Within r2SCAN, BaNiO2 (P3121) (++− spin pattern) (remark: doubtful) is found to have an energy relative to the FM-initialized state of 231.1 meV per Ni atom.
BrLaNiO6 (P312) (++− spin pattern) was studied in HSE06 (remark: doubtful: the k-mesh, or the interpolation on it, may be too coarse), where its energy relative to the FM-initialized state equals -8.132 meV per Ni atom.
Within rev-vdW-DF2, NiC2N2SeS (Cm) (spins 120° spiral) (remark: doubtful) is found to have an energy relative to the FM-initialized state of 8.294 meV per Ni atom.